Simulation summary

Crystal; Symmetry; Functional; avg. Bader vol. (Bi) [Å3]
Bi (elemental bismuth); Cmcm, #63; r2SCAN+rVV10; 33.7